First-principles data

At the HSE06@PBE level, Hf3ZrO8 (P-4m2) (+1.6% biaxial strain in the (110) plane) shows a calculated band gap Eg of 6.39 eV. According to GGA-PBEsol, Nb2TaAsO10 (Pm) (pressure: 16 GPa) has a cell volume per atom of 12.3 Å3/atom. According to GGA-PBEsol, AlGaInN3 (P3m1) (+1.2% [11-20] uniaxial strain) has a hole effective mass mh* harmonically averaged over directions of 0.544 m0, a strain energy Es of 1.203 meV atom⁻¹ and a uniaxial stress σ (positive in tension) of 2.666 GPa. At the PET-OMAD-S (machine-learned potential) level, HgSr (Pm-3m) (lattice fixed to that of CaHg) shows a longitudinal sound speed in the polycrystalline material of 3.252 km/s, a transverse sound velocity vt of the polycrystalline aggregate of 1.703 km/s and a Debye temperature ΘD from the average sound velocity of 192.2 K.